Within DFT (r2SCAN), cubic perovskite rubidium magnesium chloride is found to have a lowest optical phonon frequency at Γ (imaginary shown as negative) of 73.77 cm^-1, a mean electronic dielectric constant ε∞ of 2.708, a n_avg (long-wavelength limit, mean over directions) of 1.646 and an extraordinary minus ordinary refractive index of 0.000.
hexagonal TiNiIn (space group P6_3/mmc) was studied in PET-OMat-S (machine-learned potential), where its lowest optical phonon frequency at Γ (imaginary shown as negative) equals 80.12 cm^-1.
tetragonal vanadium digermanide (space group I4/mmm) (+3.6% shear strain between [001] and [110]) was studied in PBEsol+DMFT, where its maximum PM-phase persistent d-shell moment equals 0.212 Bohr magnetons, its maximum short-time (τ = 0) d-shell moment equals 1.903 Bohr magnetons and its quasiparticle mass enhancement 1/Z equals 1.247.
Within rSCAN, CaMg2Bi2 (space group P-3m1) (+1.5% biaxial strain in the (0001) plane, other dimensions held) is found to have a calculated bandgap energy of 0.86 eV.
tetragonal Rh3NiAl4 (space group P4/mmm) was studied in hybrid DFT (HSE06), where its formation energy from the elements equals -1.19 eV atom⁻¹.
Within DFT (PBEsol), monoclinic NbPt2Ge3 (space group Pm) (remark: without LO-TO splitting) is found to have a highest optical phonon frequency at Γ of 292 cm^-1.
Within DFT (LDA), B1 lead selenide (-2.4% uniaxial strain along [111]) (remark: without LO-TO splitting) is found to have a highest optical phonon frequency at Γ of 66 cm^-1. When unstrained PbSe (Fm-3m) is measured, the zone-centre TO phonon is 44 cm⁻¹ (300 K).
ScTiCo4 (space group F-43m) was studied in DFT (r2SCAN), where its mean atomic volume equals 12.4 Å³ per atom.